Computed values

[CrOF₅]⁻(aq), geometry: octahedral, multiplicity: 1 by B3LYP-D4/C-PCM with no outer waters -> maximum harmonic frequency ω_max 1047 cm⁻¹
[Pd(H₂O)₄]2+ in water, singlet square-planar complex by B3LYP-D4/C-PCM with no outer waters -> maximum harmonic frequency ω_max 3761 cm⁻¹
[Bi(H₂O₂)(OH)(H₂O)₄]2+ in water, distorted pentagonal pyramidal, singlet, ligand bound by 1 OH, protonated at O and coordinated O; ligand, in any protonation state: peroxide by B3LYP-D4/C-PCM with no outer waters -> maximum harmonic frequency ω_max 3813 cm⁻¹
[CoF(H₂O)₅]⁺(aq), oct., spin mult. 4 by B3LYP-D4/C-PCM with no outer waters -> maximum harmonic frequency ω_max 3830 cm⁻¹